Computed values

[CCSD(T)//ωB97X-D3(BJ)] gas-phase dissociative ionization e⁻ + SnMe3(NHMe) → SnMe3 + NHMe⁺ (rearranged) + 2 e⁻ (remark: not checked against measurements): thermochemical threshold energy at 0 K = 9.01 eV
[ωB97M-V//ωB97X-D3(BJ)] gas-phase dissociative electron attachment e⁻ + Ru(CO)(tBu-dad) → Ru(tBu-dad)⁻ + CO, tBu-dad: 1,4-di-tert-butyl-1,4-diazabutadiene (remark: not checked against measurements; far from the other functionals; a ground state's spin is unsure): thermochemical threshold energy at 0 K = 1.51 eV
[CCSD(T)//ωB97X-D3(BJ)] gas-phase dissociative electron attachment e⁻ + Ir(acac) → Ir⁻ + acac, acac: acetylacetonato (remark: not checked against measurements; some of this molecule's thresholds have a large triples correction): thermochemical threshold energy at 0 K = 1.64 eV
[ωB97M-V//ωB97X-D3(BJ)] the gas-phase ion-pair formation e⁻ + Zr(vinyl)(NMe2)3 → Zr(NMe2)3⁺ + C2H3⁻ + e⁻ (remark: not checked against measurements): thermochemical threshold energy at 0 K = 8.08 eV